[DFT-HSE06] diamond cubic Si (space group #227), C(i), charge -1, spin 1/2, about Cs symmetry, nucleus: Si with 4 Si at 2.33 to 2.36 Å, 5.49 Å from the atom with the most spin, mean of 2 alike (remark: the isotropic part lacks core polarization): Si-29 contact hyperfine constant = -20.6 MHz, axial spin-dipolar term b of the ²⁹Si A-tensor (A∥ = a_iso + 2b) = -0.82 MHz